{"compound": "Co₂TlRbBr₈", "space_group": "P1̄", "method": "r2SCAN+U+rVV10", "⟨q_Bader⟩(Rb) [e]": 0.88, "⟨q_Bader⟩(Tl) [e]": 0.74, "⟨q_Bader⟩(Co) [e]": 1.16, "⟨q_Bader⟩(Br) [e]": -0.49}
{"compound": "La3ScAs5", "space_group": "P63/mcm", "method": "DFT-r2SCAN", "⟨q_Bader⟩(La) [e]": 1.61, "⟨q_Bader⟩(Sc) [e]": 1.57, "⟨q_Bader⟩(As) [e]": -1.28}
{"compound": "Co₆PaSi₄", "space_group": "P6̄m2", "method": "DFT-r2SCAN", "⟨q_Bader⟩(Pa) [e]": 1.72, "⟨q_Bader⟩(Co) [e]": -0.39, "⟨q_Bader⟩(Si) [e]": 0.16}
{"compound": "TiTa2Ir3", "space_group": "Cmmm", "method": "DFT-r2SCAN", "⟨q_Bader⟩(Ti) [e]": 1.52, "⟨q_Bader⟩(Ta) [e]": 1.34, "⟨q_Bader⟩(Ir) [e]": -1.40}
{"compound": "MnMoHf", "space_group": "Imma", "method": "DFT-r2SCAN", "⟨q_Bader⟩(Hf) [e]": 1.31, "⟨q_Bader⟩(Mo) [e]": -0.87, "⟨q_Bader⟩(Mn) [e]": -0.44}
{"compound": "D019 CdMg₃", "method": "DFT-r2SCAN", "⟨q_Bader⟩(Mg) [e]": 1.21, "⟨q_Bader⟩(Cd) [e]": -3.63}
{"compound": "Zn₃RhCa₂", "space_group": "R3̄m", "method": "DFT-r2SCAN", "⟨q_Bader⟩(Ca) [e]": 1.30, "⟨q_Bader⟩(Rh) [e]": -1.24, "⟨q_Bader⟩(Zn) [e]": -0.45}
{"compound": "Ga₂Mg", "space_group": "P6/mmm", "method": "DFT-r2SCAN", "⟨q_Bader⟩(Mg) [e]": 1.55, "⟨q_Bader⟩(Ga) [e]": -0.78}